DFT results

Crystal & Symmetry & Functional & Bulk modulus [GPa] \\
\hline
Y$_{3}$AgAl$_{3}$Si$_{2}$ (yttrium silver aluminum silicide) & No. 189 & PET-OMat-S (machine-learned potential) & 87 \\